HISS gives In_Ge (next to 6 Cu and 3 Sc) in ScCuGe [P6̄2m, No. 189] (16.7% In) a DOS within ~0.4 eV of EF of 0.185 states/eV per atom.
r²SCAN+SOC predicts that Y₂Pt₄Ga₃Si [C222, No. 21] has a DOS within ~0.4 eV of EF of 0.397 states/eV per atom.